NbTaO₅ (#11), (010) facet, 9.6-Å-thick slab / DFT (r2SCAN) / ionization potential (IP): 6.45 eV
Sr2PbO4-type cadmium stannate, (010) facet, 9.9-Å-thick slab / HISS / ionization potential (IP): 7.21 eV
Fr2SnI4, (100) film, about 9 Å thick (on the ordered crystal's own axes) / HISS / ionization potential (IP): 5.12 eV
K2S3 (Cmc21), (100) surface, 14.3 Å film / TASK / ionization potential (IP): 4.71 eV
ordered W₀.₅Mo₀.₅S₀.₅Se₁.₅ (#6), nanosheet, 1L / DFT (r2SCAN) (remark: doubtful) / ionization potential (IP): 5.73 eV
In3GaSe3S, neutral S-on-In antisite (next to 1 Ga and 3 Se) in a sheet, 32-atom cell / r²SCAN+D3(BJ)-ATM (remark: doubtful) / ionization potential (IP): 5.98 eV
KGeO₆I (#149), (11-20) facet, 5.0-Å-thick slab / TM / ionization potential (IP): 6.01 eV
Sn₄AuRb₃ (#59), (100) facet, 7.1-Å-thick slab / DFT (LDA) / ionization potential (IP): 2.86 eV
calcium nitride fluoride (Ca₂NF) (#227), (001) facet, 4.9-Å-thick slab / PBEsol+D3(BJ) / ionization potential (IP): 2.22 eV
double perovskite NbLuSr₂O₆, (010) facet, 11.6-Å-thick slab / hybrid DFT (HSE06) / ionization potential (IP): 6.49 eV
Hg₄BeTe₅ (#8), (010) facet, 6.7-Å-thick slab / r²SCAN+D4 / ionization potential (IP): 5.18 eV
ThNa₂P₂ (#164), (11-20) facet, 10.9-Å-thick slab / r²SCAN-L / ionization potential (IP): 3.71 eV